compound, space group, case, method, remark, result, experiment
Janus PtSSe, No. 156, "free-standing 2D crystal, layer number N = 1", r2SCAN, doubtful: it includes the strain energy of another functional's geometry, ΔH_f -0.4 eV per atom, -
TiNiSi₄(11-20) slab, No. 166, d_slab = 3.6 Å, r2SCAN, -, surface energy per unit area 1.6 J m⁻², -
Ru₂RhPt, No. 156, -, revPBE, -, density of electronic states g(E) within roughly 0.4 eV on either side of the Fermi level 1.202 states/eV per atom, -
3R-WS2, R3m, -, r²SCAN+rVV10, -, calculated max. energy gap near E_F 1.160 eV; calculated E_gap (HOMO-LUMO) 1.160 eV, optical gap 2.07 eV (3R)